Ru(DMPD)(EtCp)/O3 thermal ALD process for Ru on Ru(10-11), doses: 10 Pa for 2 s then 100 Pa for 10 s, with 5 s purges, dmpd: 2,4-dimethylpentadienyl | a mean-field microkinetic model on RPBE//rev-vdW-DF2 (worse than guessing on published processes) (remark: this model missed its lab check; the model has no sink for the precursor's carbon, so any that stays limits growth; saturation is unsure, as dense layers rebuild the surface; etching; that may be false, as this functional puts deposition too far uphill; etching may be this functional's error) | net Ru growth per cycle (400 °C) -0.51 atoms/nm²